Computed values

a free-standing (-111) film of 6 cation layers cut from monoclinic (P21/c) HfO2, with 2 H2O taken up on each face, doped with 2 N for O and 1 O vacancy per 44 Å² cell, dopants in the second cation layer; r2SCAN+rVV10 (remark: this method missed its lab check); segregation energy from the film's middle (negative if favorable): -0.038 eV per N